crystal  space group  method  magnetic moment [μB per atom]
ZnNb₂Zr₂  I4/mmm, no. 139  PBEsol  0.00
GeTc₂O₆  P3̄1m, no. 162  r2SCAN  0.00
Mg₄Sb₂Te  R3̄m, no. 166  vdW-DF-cx  0.00
Au₁₀CaK  Pmmm, no. 47  r2SCAN  0.00
YBe₂(BO₃)₂(OH)·H₂O  P1, no. 1  r2SCAN+rVV10  0.00
LaTh4GaAs4  I4/m  r2SCAN+rVV10  0.00
ZnSi₂PN₅  Cmc2₁, no. 36  HSEsol  0.00
NiZnCu₂O₄  P4₁22, no. 91  r2SCAN+U  0.00